Calculated properties

Ac1 Fe1 N2 in P3_121, trigonal by r2SCAN → mean Bader effective charge Q_B of Fe 1.26 e, mean Bader effective charge Q_B of Ac 2.02 e, mean Bader effective charge Q_B of N -1.64 e
AgGa8 in I4/mmm by r2SCAN → mean Bader effective charge Q_B of Ag -0.22 e, mean Bader effective charge Q_B of Ga 0.03 e